Simulation summary

K2S2O6 in P321 / r2SCAN / DOS effective mass md* of the conduction band 2.6 m_0 / effective density of states in the conduction band at 300 K 1e+20 cm⁻³ / energy difference between the first and second conduction bands 0.09 eV / effective mass of a hole (m*h) 3.1 m_0 / valence-band density-of-states effective mass 9.8 m_0 / NV (300 K) 7.7e+20 cm⁻³
orthorhombic Se₅Tl₂U₂ in #64 / r²SCAN+rVV10 / DOS effective mass md* of the conduction band 7.5 m_0 / effective density of states in the conduction band at 300 K 5.1e+20 cm⁻³ / energy distance to the next-lowest conduction band with the same spin orientation 0.00 eV / ΔE from CBM to opposite-spin CBM 0.77 eV / effective mass of a hole (m*h) 3.6 m_0 / valence-band density-of-states effective mass 2.0 m_0
arsenopyrite-type RuSbTe / r2SCAN / DOS effective mass md* of the conduction band 2.4 m_0 / effective density of states in the conduction band at 300 K 9.3e+19 cm⁻³ / energy difference between the first and second conduction bands 0.43 eV / effective mass of a hole (m*h) 1.0 m_0 / valence-band density-of-states effective mass 1.6 m_0 / NV (300 K) 5e+19 cm⁻³
monoclinic NpO₆Ra₂Sr in #14 / r2SCAN / DOS effective mass md* of the conduction band 20 m_0 / effective density of states in the conduction band at 300 K 2.2e+21 cm⁻³ / energy distance to the next-lowest conduction band with the same spin orientation 0.00 eV / valence-band density-of-states effective mass 33 m_0 / NV (300 K) 4.8e+21 cm⁻³ / energy separation to the next valence band of the same spin 0.00 eV
cubic F₆GaY in #225 / r2SCAN / DOS effective mass md* of the conduction band 0.61 m_0 / effective density of states in the conduction band at 300 K 1.2e+19 cm⁻³ / energy difference between the first and second conduction bands 1.56 eV / effective mass of a hole (m*h) 4.5 m_0 / valence-band density-of-states effective mass 19 m_0 / NV (300 K) 2.1e+21 cm⁻³
orthorhombic CsMgSbTe₃ in #36 / r²SCAN+rVV10 / DOS effective mass md* of the conduction band 1.3 m_0 / effective density of states in the conduction band at 300 K 3.8e+19 cm⁻³ / energy difference between the first and second conduction bands 0.58 eV / effective mass of a hole (m*h) 0.47 m_0 / valence-band density-of-states effective mass 0.73 m_0 / NV (300 K) 1.6e+19 cm⁻³
triclinic BiO₅SrV in #2 / r2SCAN / DOS effective mass md* of the conduction band 5.6 m_0 / effective density of states in the conduction band at 300 K 3.3e+20 cm⁻³ / energy difference between the first and second conduction bands 0.18 eV / effective mass of a hole (m*h) 2.4 m_0 / valence-band density-of-states effective mass 3.0 m_0 / NV (300 K) 1.3e+20 cm⁻³
monoclinic BiCr₄O₁₄Rb in #14 / r2SCAN / DOS effective mass md* of the conduction band 9.7 m_0 / effective density of states in the conduction band at 300 K 7.6e+20 cm⁻³ / energy difference between the first and second conduction bands 0.00 eV / effective mass of a hole (m*h) 12 m_0 / valence-band density-of-states effective mass 9.4 m_0 / NV (300 K) 7.3e+20 cm⁻³
trigonal BaBr₆Pb₂ in #162 / r²SCAN+rVV10 / DOS effective mass md* of the conduction band 0.60 m_0 / effective density of states in the conduction band at 300 K 1.2e+19 cm⁻³ / energy difference between the first and second conduction bands 0.54 eV / effective mass of a hole (m*h) 1.8 m_0 / valence-band density-of-states effective mass 1.8 m_0 / NV (300 K) 6.2e+19 cm⁻³
monoclinic O₆Se₂Te in #14 / r2SCAN / DOS effective mass md* of the conduction band 0.49 m_0 / effective density of states in the conduction band at 300 K 8.6e+18 cm⁻³ / energy difference between the first and second conduction bands 0.52 eV / effective mass of a hole (m*h) 0.53 m_0 / valence-band density-of-states effective mass 1.2 m_0 / NV (300 K) 3.3e+19 cm⁻³
hexagonal B₂Bi₂O₇Sr in #176 / r²SCAN+rVV10 / DOS effective mass md* of the conduction band 4.4 m_0 / effective density of states in the conduction band at 300 K 2.3e+20 cm⁻³ / energy difference between the first and second conduction bands 0.00 eV / effective mass of a hole (m*h) 1.4 m_0 / valence-band density-of-states effective mass 2.9 m_0 / NV (300 K) 1.3e+20 cm⁻³
cubic Br₆Cs₂LiTl in #225 / r²SCAN+rVV10 / DOS effective mass md* of the conduction band 0.29 m_0 / effective density of states in the conduction band at 300 K 4e+18 cm⁻³ / energy difference between the first and second conduction bands 4.66 eV / effective mass of a hole (m*h) 1.7 m_0 / valence-band density-of-states effective mass 6.4 m_0 / NV (300 K) 4e+20 cm⁻³